First-principles data

Formula; Space group; Case; Theory; Result
orthorhombic MnCd₂; Immm; -; r2SCAN; "shear modulus 26 GPa; elastic modulus 69 GPa"
orthorhombic Ba₁₁SnSiAs₈; Iba2; -; r2SCAN+rVV10; bulk modulus K 27 GPa
trigonal Ba₂Nb₃O₉; P-3m1; double counting: following, kelvin: 600; r2SCAN+DMFT at 600 K; DMFT magnetic-ion character of the band-edge states (lesser of the two edge values, 0 if there is no gap or a broad band defines it) 0.00 %
half-Heusler ZrPdPb; F-43m; -; G₀W₀@r2SCAN (with r2SCAN's spin-orbit coupling added); "minimum vertical band gap from one-shot GW with spin-orbit coupling 1.12 eV; calculated difference between the direct and fundamental band gaps (G0W0+SOC) 0.57 eV"
monoclinic lead metatantalate (PbTa₂O₆); C2/c; (100)-oriented surface; r2SCAN; surface formation energy 0.58 J m⁻²
Ac2O3; Pnma; (100) surface; r2SCAN; surface formation energy 0.69 J m⁻²
tetragonal GaSn₂Ge₂; I-4; -; r2SCAN+rVV10; volume per atom 27.2 Å^3/atom
Sc2Si4O11; P21/c; -; r2SCAN; "ρ 3.23 g/cm3; cohesive energy (E_coh) 6.66 eV per atom"
orthorhombic Te₂Se; P2₁2₁2; -; HSE06; calculated Eg 1.71 eV
tetragonal MgCoIn; P4₂/mmc; (100)-oriented surface; r2SCAN; surface formation energy 1.06 J m⁻²
Ta4NiAl; I422; -; r2SCAN; ΔHf -0.20 eV per atom
tetragonal CdZnSi₂P₄; I-4; -; an optimally tuned hybrid (PBE-based, with a spin-orbit correction); calculated smallest vertical gap minus fundamental gap at the optimally tuned hybrid level 0.00 eV
monoclinic Re₄Os₄Ge₁₃; C2/c; -; HSE06; calculated Eg 0.98 eV
orthorhombic Sr₃LaTi₄N₈; Cmm2; -; r2SCAN; bulk modulus K 135 GPa
tetragonal Li₂BeSiS₄; P-42c; -; HSE06; volume per atom 17.5 Å^3/atom
Ge3Sb4; R-3m; -; rev-vdW-DF2; "ρ 6.53 g/cm3; energy relative to competing phases 119 meV per atom; electronic DOS g(EF) 0.36 per eV per atom"
monoclinic RhTe₃; P2₁/c; -; r2SCAN+rVV10; volume per atom 25.5 Å^3/atom
tetragonal Fe₂CoNi; P4/mmm; -; r2SCAN; "ρ 8.31 g/cm3; energy relative to competing phases 75 meV per atom; cohesive energy (E_coh) 4.77 eV per atom; electronic DOS g(EF) 1.07 per eV per atom"
Cu3In2GaO6; C2/m; -; r2SCAN+U; bulk modulus K 149 GPa
triclinic Sr₃CaB₈O₁₆; P-1; -; r2SCAN; net magnetization 0.00 μB/atom
cubic Cu₁₂OTe₈; F-43m; -; r2SCAN; volume per atom 21.8 Å^3/atom
CsIn3Sb2Te2; I-4m2; -; G0W0 with spin-orbit coupling; calculated Eg 0.84 eV
GaCrVO4Cl; C2/m; temperature: 300; HSE06; "four-phonon scattering fraction for heat-carrying phonons at room temperature (BTE, HSE06) 5.0 %; phonon mean free path at which the normalized cumulative κL reaches 0.5 (BTE with HSE06, T = 300 K) 48.0 nm"
orthorhombic GeSi₇C₈; Pmm2; carriers: both; a thermal average over PBEsol's bands (fitted to HSE06's, with spin-orbit coupling); conductivity effective mass of holes from the HSE06 band structure 0.544 m₀
orthorhombic CuNiO₂; Cmmm; -; r2SCAN+U; "shear modulus 71 GPa; elastic modulus 190 GPa"
MgMnS2; Pmn21; (001) surface; r2SCAN+rVV10; surface formation energy 0.53 J m⁻²
Hg9Al2Ge4F24; P-3; (0001) surface; r2SCAN+D4; workfunction 3.34 eV
trigonal Bi₂Sn₂TeS₄; P-3m1; -; HSE06+D3; ΔHf -0.37 eV per atom
cubic Mg₃CdTe₄; P-43m; -; r2SCAN+rVV10; bulk modulus K 40 GPa
cubic MnAl₃N₄; P-43m; -; r2SCAN; "site magnetic moment (max.) 3.24 Bohr magnetons; magnetic polarization J 0.54 T; magnitude of the spin polarization at the Fermi level 100 %; energy advantage of parallel spin alignment over the best alternative arrangement 33 meV per magnetic atom"
tetragonal Ti₉Si₇; I-42m; spin-orbit: if heavy; r2SCAN; "ρph(300 K) along the best-conducting direction (r2SCAN, SOC-corrected where applicable) 28.34 μΩ·cm; resistivity anisotropy ρ_max/ρ_min (r2SCAN, with any spin-orbit correction) 4.09; electrical resistivity due to phonon scattering at 77 K in the Ziman approximation, using r2SCAN with any correction for spin-orbit interaction 5.48 μΩ·cm; phonon-limited TCR at room temperature (r2SCAN, including any SOC correction) 0.397 % per K; r2SCAN Drude scattering time τ of electrons at room temperature, including any SOC correction 20.3 fs; Drude plasma frequency from r2SCAN, SOC-corrected where applicable 2.06 eV"
hexagonal ScW₄C₅; P6₃/mmc; -; r2SCAN; net magnetization 0.00 μB/atom